With r2SCAN+rVV10 on rescaled PBEsol geometries, we obtain for adsorbed S* on the (111) facet of nickel (Ni) (space group Fm-3m) (unreconstructed vicinal (557) surface with A-type steps (close-packed, square microfacet), terrace width 12.0 Å, one S per 7.3 Å of step length, S in the hcp hollow site at the terrace center, bound to 3 terrace Ni atoms) a local magnetic moment on S of 0.1 μB.